When lone cadmium atom on a free-standing one-layer 1T-HfS₂ membrane with two S vacancies, one in each face and as near each other as possible is calculated with rev-vdW-DF2 on r²SCAN+rVV10 geometries (remark: the same calculation in r2SCAN+rVV10 missed its lab check), the depth of the deepest binding site below the free-atom energy (positive if bound) is 0.94 eV, the transition-state energy for penetration relative to the free atom is 0.91 eV, the energy change from an adatom on the pristine sheet to the most stable site is -0.76 eV and the energy of the penetration transition state referenced to the adatom on the pristine sheet is 1.08 eV.

When the Ta_Nb-O_i pair in columbium (Im-3m) (108-site supercell, pair separation 5.07 Å, 1 common host neighbor, O coordinated by 6 Nb) is calculated with r²SCAN (remark: not checked against measurements), the pair binding energy (positive when binding is favorable) is 0.059 eV.

When the F-S pair (F off-centre on a vacant Ru site and S on Ru's site) in Ru (P63/mmc) (96-site supercell, 4.09 Å apart, on lattice sites 4.27 Å apart, sharing no host neighbours, F beside 3 Ru) is calculated with r²SCAN (remark: this method missed its lab check on indium's pairs in Cu and Ag; may include binding to the vacancy beside F; the interaction reaches far, so further shells and periodic images may matter), the pair binding energy (positive when binding is favorable) is 0.086 eV.

When one Ga atom on free-standing monolayer 1H-WS2 with O in place of one S of the upper face is calculated with rev-vdW-DF2 on r²SCAN+rVV10 geometries (remark: the same calculation in r2SCAN+rVV10 missed its lab check), the depth of the deepest binding site below the free-atom energy (positive if bound) is 1.22 eV, the transition-state energy for penetration relative to the free atom is 4.75 eV, the energy change from an adatom on the pristine sheet to the most stable site is -0.34 eV and the energy of the penetration transition state referenced to the adatom on the pristine sheet is 5.63 eV.

When one Cs atom on free-standing graphene with a divacancy rebuilt as three pentagons and three heptagons is calculated with rev-vdW-DF2 on r²SCAN+rVV10 geometries (remark: the same calculation in r2SCAN+rVV10 missed its lab check), the depth of the deepest binding site below the free-atom energy (positive if bound) is 2.61 eV, the transition-state energy for penetration relative to the free atom is 11.39 eV, the energy change from an adatom on the pristine sheet to the most stable site is -1.08 eV and the energy of the penetration transition state referenced to the adatom on the pristine sheet is 12.92 eV.

When the defect pair of ruthenium and off-center fluorine, each replacing one aluminum atom, in aluminium (Fm-3m) (separated by 4.35 Å, their lattice sites by 2.82 Å, no host atom adjacent to both, 3 Al around F, 108-site supercell) is calculated with PBEsol on rescaled r²SCAN geometries (remark: the same calculation in r2SCAN missed its lab check on indium's pairs in Cu and Ag; may include binding to the vacancy beside F; may not be converged with the k-mesh), the pair binding energy (positive when binding is favorable) is -0.021 eV.

When the W-N pair (W on Mo's site and interstitial N) in Mo (Im-3m) (108-site supercell, 1.94 Å apart, sharing 4 host neighbours, N beside 5 Mo) is calculated with r²SCAN (remark: not checked against measurements), the pair binding energy (positive when binding is favorable) is -0.106 eV.

We ran rev-vdW-DF2 on r²SCAN+rVV10 geometries on lone hafnium atom on a free-standing one-layer 1H-WSe₂ membrane with a top-side Se vacancy dimer (remark: the same calculation in r2SCAN+rVV10 missed its lab check) and found that its depth of the deepest binding site below the free-atom energy (positive if bound) is 6.46 eV, its transition-state energy for penetration relative to the free atom is -2.17 eV, its energy change from an adatom on the pristine sheet to the most stable site is -4.82 eV and its energy of the penetration transition state referenced to the adatom on the pristine sheet is -0.53 eV.

When lone niobium atom on a free-standing one-layer 1T-TiS₂ membrane with two S vacancies, one in each face and as near each other as possible is calculated with r²SCAN+rVV10 (remark: this method missed its lab check; includes a lasting relaxation of the sheet; the empty opening is metastable), the depth of the deepest binding site below the free-atom energy (positive if bound) is 5.85 eV, the transition-state energy for penetration relative to the free atom is -4.72 eV, the energy at the most stable site relative to bulk Nb is 0.91 eV, the transition-state energy of through-layer migration, bulk niobium as reference is 2.04 eV, the energy change from an adatom on the pristine sheet to the most stable site is -0.25 eV and the energy of the penetration transition state referenced to the adatom on the pristine sheet is 0.88 eV.

When the C_i-O_i defect pair in ruthenium monoaluminide (Pm-3m) (CsCl-type, 108 sites, 4.21 Å separation, no host atom shared as a neighbour, C surrounded by 2 Al and 4 Ru, O by 2 Al and 2 Ru) is calculated with PBEsol on rescaled r²SCAN geometries (remark: not checked against measurements), the pair binding energy (positive when binding is favorable) is -0.017 eV.

We ran rev-vdW-DF2 on r²SCAN+rVV10 geometries on lone zirconium atom on a free-standing one-layer 1T-ZrS₂ membrane with two S vacancies, one in each face and as near each other as possible (remark: the same calculation in r2SCAN+rVV10 missed its lab check; the empty opening is metastable) and found that its depth of the deepest binding site below the free-atom energy (positive if bound) is 6.73 eV, its transition-state energy for penetration relative to the free atom is -4.46 eV, its energy change from an adatom on the pristine sheet to the most stable site is -0.76 eV and its energy of the penetration transition state referenced to the adatom on the pristine sheet is 1.50 eV.

When graphene (free-standing) with a six-atom, single-ring vacancy, plus one Si atom is calculated with rev-vdW-DF2 on r²SCAN+rVV10 geometries (remark: barely checked against measurements), the E(host) + E(free atom) − E(host + atom) at the lowest-energy site is 7.33 eV and the deepest-site energy with respect to the adsorbed atom on the undefected layer is -6.64 eV.

We ran RPBE on rescaled r²SCAN geometries on the defect pair of arsenic and off-center fluorine, each replacing one silicon atom, in nickel monosilicide (Pnma) (MnP-type structure, 96-site supercell) (remark: not checked against measurements; may include binding to the vacancy beside F; the interaction reaches far, so further shells and periodic images may matter) and found that its maximum binding energy among the configurations examined (attraction positive) is 0.296 eV.

When the pair formed by an off-center O_Ni substitutional defect and an interstitial H atom in nickel monoaluminide (Pm-3m) (CsCl-structured host, 108-site supercell, separation 2.43 Å, disjoint first-neighbour shells, local environment of H: 1 Ni and of O: 4 Al, 1 Ni) is calculated with RPBE on rescaled r²SCAN geometries (remark: not checked against measurements; the lone H has another site of nearly the same energy; may include binding to the vacancy beside O), the pair binding energy (positive when binding is favorable) is 0.355 eV.

When the Co_Cu–Ti_Cu defect pair in copper (Fm-3m) (periodic simulation cell of 108 sites) is calculated with RPBE on rescaled r²SCAN geometries (remark: the same calculation in r2SCAN missed its lab check on indium's pairs in Cu and Ag; the functionals find different magnetic states), the maximum binding energy among the configurations examined (attraction positive) is 0.385 eV.

We ran r²SCAN on the C_i-O_i defect pair in cobalt metal (Fm-3m) (108-site cell, pair distance 2.58 Å, 2 common host neighbours, C and O with 6 and 6 Co neighbours respectively, moments antiparallel) (remark: not checked against measurements; r2SCAN overstates cobalt's moment) and found that its pair binding energy (positive when binding is favorable) is 0.034 eV.

When a single N atom with free-standing graphene containing one Stone-Wales defect is calculated with HSE06-D3(BJ) on r²SCAN+rVV10 geometries (remark: barely checked against measurements), the E(host) + E(free atom) − E(host + atom) at the lowest-energy site is 3.49 eV.

When a single C atom with free-standing graphene containing one Stone-Wales defect is calculated with RPBE-D3(0) on r²SCAN+rVV10 geometries (remark: barely checked against measurements), the E(host) + E(free atom) − E(host + atom) at the lowest-energy site is 5.84 eV.

When one Br atom on free-standing graphene with a divacancy whose 4 rim atoms are replaced by N and O in turn is calculated with HSE06-D3(BJ) on r²SCAN+rVV10 geometries (remark: barely checked against measurements), the E(host) + E(free atom) − E(host + atom) at the lowest-energy site is 0.94 eV, the adsorption energy vs ½ Br₂ at the lowest-energy site is 0.21 eV and the deepest-site energy with respect to the adsorbed atom on the undefected layer is -0.35 eV.

When a single Si atom on free-standing monolayer h-BN with a four-atom hole (one N and its three neighbours) whose 6 edge atoms are each terminated by one H is calculated with r²SCAN+rVV10 (remark: barely checked against measurements), the E(host) + E(free atom) − E(host + atom) at the lowest-energy site is 0.93 eV and the deepest-site energy with respect to the adsorbed atom on the undefected layer is -0.19 eV.

We ran HSE06+rVV10 on r²SCAN+rVV10 geometries on one cesium atom on an unsupported 1T-phase HfS₂ monolayer with one sulfur vacancy on the upper side (remark: the same calculation in r2SCAN+rVV10 missed its lab check) and found that its depth of the deepest binding site below the free-atom energy (positive if bound) is 2.83 eV and its energy change from an adatom on the pristine sheet to the most stable site is 0.06 eV.

We ran r²SCAN+rVV10 on one B atom on free-standing monolayer h-BN with a 21.8° tilt boundary of pentagons and heptagons, with B-B bonds (the relaxed defect's faces differ, one named the top side) (remark: barely checked against measurements) and found that its E(host) + E(free atom) − E(host + atom) at the lowest-energy site is 2.88 eV and its deepest-site energy with respect to the adsorbed atom on the undefected layer is -2.24 eV.

When one Pb atom on a substrate-free 1H-MoTe₂ single layer with an isolated Te vacancy in the upper atomic plane of Te is calculated with HSE06+rVV10 on r²SCAN+rVV10 geometries (remark: the same calculation in r2SCAN+rVV10 missed its lab check), the depth of the deepest binding site below the free-atom energy (positive if bound) is 4.17 eV, the transition-state energy for penetration relative to the free atom is 0.65 eV, the energy change from an adatom on the pristine sheet to the most stable site is -2.97 eV and the energy of the penetration transition state referenced to the adatom on the pristine sheet is 1.84 eV.

We ran rev-vdW-DF2 on r²SCAN+rVV10 geometries on one S atom on free-standing graphene with a trivacancy (remark: barely checked against measurements) and found that its E(host) + E(free atom) − E(host + atom) at the lowest-energy site is 6.03 eV and its deepest-site energy with respect to the adsorbed atom on the undefected layer is -5.19 eV.